First-principles data

crystal	space group	system	method	remark	result	experiment
beta′-ZnAg	Pm-3m, no. 221	-	PBE	-	bulk modulus 92 GPa	-
anatase HfO2	I41/amd, no. 141	-	LDA	-	density 8.632 g/cm³; mean distance to the nearest neighbour 2.034 Å; lattice constant a 3.946 Å; lattice constant c 10.40 Å; shortest distance from Hf to another atom 2.034 Å	HfO2 (phase not stated): density 10.108 g/cm³ (X-ray diffraction)
WGe2	I4/mmm, no. 139	+1% (100) biaxial strain, out-of-plane dimension fixed	PBE+SOC	-	calculated band gap 0.00 eV	-
γ-Zn3P2O8	-	-	PBEsol	-	shortest distance from P to its first shell of neighbours 1.544 Å; longest distance from P to its first shell of neighbours 1.572 Å	-
In2GaSb2As	Imm2, no. 44	-	PET-MAD-S 1.6 (machine-learned potential)	-	formation energy -0.25 eV per atom	-
ThFe2	Fd-3m, no. 227	P = 6 GPa	LDA (VWN)	-	density of states within about 0.2 eV of the Fermi level 1.399 states/eV per atom; spin polarisation near the Fermi level -54.09 %; largest spin moment on one atom 1.663 μB	-
tetragonal Sr3Ru2O7	-	biaxial ε_∥ = -1.5%, (100) plane	PBE	-	density of states within about 0.4 eV of the Fermi level 0.405 states/eV per atom; spin polarisation near the Fermi level -23.66 %; largest spin moment on one atom 1.329 μB; energy relative to the unstrained cell 6.634 meV/atom; mean in-plane stress, positive in tension -4.971 GPa	-
Ti2CrCN2	P-3m1, no. 164	biaxial ε_∥ = -2.25%, (11-20) plane	PET-OMat-S (machine-learned potential)	-	energy relative to the unstrained cell 16.13 meV/atom; mean in-plane stress, positive in tension -12.53 GPa	-
InGaTe2	-	ultrathin sheet	r2SCAN	-	lowest optical phonon at the zone centre (negative if imaginary) 36.07 cm⁻¹	-
Sn2Sb2Te5	P-1	-	PBE	doubtful: it includes the strain energy of another functional's geometry	energy relative to the Cm order 1.709 meV/atom	-
Fe3Pt2Ni5	C2/m, no. 12	biaxial ε_∥ = +4.5%, (001) plane	LDA	-	calculated band gap 0.00 eV	-
RuMoN2	P-3m1, no. 164	-	PET-OMat-S (machine-learned potential)	-	shear modulus (Hill average) 114.8 GPa; Young's modulus (Hill average) 306.2 GPa; elastic constant C11 379.6 GPa; elastic constant C12 253.0 GPa; elastic constant C13 240.0 GPa; elastic constant C33 585.8 GPa	-